DFT results

r2SCAN gives AuBa2Pd (#11) a DOS(EF) of 0.61 per eV per atom.
r2SCAN predicts that HfGe2 (P6222) has a DOS(EF) of 0.33 per eV per atom.
r2SCAN predicts that Ag5Al2Ba (#71) has a DOS(EF) of 0.41 per eV per atom.
r2SCAN predicts that Ca6LaZn2 (#12) has a DOS(EF) of 0.89 per eV per atom.
r2SCAN gives Ba3O6Sb (#14) a DOS(EF) of 0.34 per eV per atom.
r2SCAN gives CoPd5Pt6 (#71) a DOS(EF) of 1.15 per eV per atom.
r2SCAN predicts that CaGaIrY (#38) has a DOS(EF) of 0.64 per eV per atom.
r²SCAN+rVV10 gives GeNbTe6 (C2/m) a DOS(EF) of 0.43 per eV per atom.
r2SCAN gives CrNi4Ru (#12) a DOS(EF) of 1.11 per eV per atom.
r2SCAN predicts that AlPt5 (#12) has a DOS(EF) of 0.82 per eV per atom.
r2SCAN gives Sc3Hf2Zn3 (Immm) a DOS(EF) of 0.61 per eV per atom.
r2SCAN predicts that Au5K3Tl (#74) has a DOS(EF) of 0.27 per eV per atom.